r2SCAN+rVV10 gives tetrakis(ethylmethylamido)hafnium adsorbed on a full inhibitor layer of aniline (bound by aniline → C6H6N* + ½ H2; 2.0 per nm²), less one molecule per cell, on clean W(110) (supercell area of 1.48 nm²) a shortest distance from the molecule's N to the surface's W of 2.31 Å, a shortest distance from the molecule's Hf to the surface's W of 3.05 Å, a height of the precursor's Hf above the undisturbed layer's top heavy atom of 0.5 Å and a net Bader charge of the adsorbed molecule of -0.28 e.